Simulation summary

With r2SCAN+rVV10, we obtain for one Ag atom on free-standing monolayer 1H-WS2 with two neighbouring empty S columns (where it lands, in a periodic sheet of 77 atoms) a HOMO energy relative to the vacuum level on the atom's side of -5.15 eV and an E_LUMO vs. vacuum level on the side with the atom of -4.73 eV.
With DFT (r2SCAN), we obtain for an In atom (bonded to 5 O; 2.87 Å from the defect) at interstitial H (charge -1; as a hydroxyl; nearest metals Zn at 2.4 Å, In at 2.7 Å, Zn at 2.8 Å, In at 2.9 Å and In at 2.9 Å) in low-density a-InGaZnO4 (ρ = 5.24 g/cm³) (remark: such values missed their lab check, which had only other elements; a learned potential made the glass; it may ionize in a larger cell; metals trap two of the electrons, and in HSE06 such forms are almost never as stable as charge +1) a ¹¹⁵In quadrupolar coupling constant C_Q of -251 MHz and an EFG asymmetry parameter η of 0.71.